Calculated properties

According to r2SCAN, PbSeTeZn (No. 9) (remark: doubtful: this method may have relaxed the cell to another structure than the given one) has a directional harmonic mean hole mass ⟨1/mh*⟩⁻¹ of 0.491 m₀.
At the r2SCAN level, zirconium niobium titanium germanide (Zr3NbTi2Ge4) (No. 38) (+1.6% biaxial (100) strain at constant perpendicular cell length) shows an optical reflectance for 589 nm light of 49.76 %, an index of refraction at 589 nm of 3.413, an imaginary part of the refractive index at 589 nm of 2.775, an index of refraction at 193 nm of 2.019 and an imaginary part of the refractive index at 193 nm of 2.770.
At the PBEsol level, BaO8P2Pb2 (No. 160) shows a lowest optical phonon frequency at Γ (imaginary shown as negative) of -43.14 cm⁻¹, a mean clamped-ion dielectric constant of 4.196, an isotropically averaged refractive index n(λ → ∞) of 2.048 and a birefringence (ne − no) of -0.054.
At the PET-OMAD-S (machine-learned potential) level, C3P2V5 (No. 166) shows a bulk modulus K of 232 GPa.
According to r2SCAN, As8InPbSi2Zn4 (No. 38) (+2% [010] uniaxial strain, lateral dimensions fixed) has a density of states N(E) averaged over approximately EF ± 0.4 eV of 0.305 states/eV per atom, an E_strain of 2.953 meV/atom and a tension-positive uniaxial stress of 2.121 GPa.
According to mBEEF, the Ta-Os compound Ta3Os (No. 223) (+1.5% [110] uniaxial strain, lateral dimensions fixed) has a density of states N(E) averaged over approximately EF ± 0.2 eV of 0.571 states/eV per atom, an E_strain of 4.496 meV/atom and a tension-positive uniaxial stress of 5.983 GPa.
At the LDA level, CS14 (No. 166) (+3% (0001) biaxial strain) shows a calculated electronic band gap of 2.29 eV.
At the PET-OMAD-S (machine-learned potential) level, the Nb-Zr-In-Al compound NbZrInAl (No. 99) shows a bulk modulus K of 118 GPa.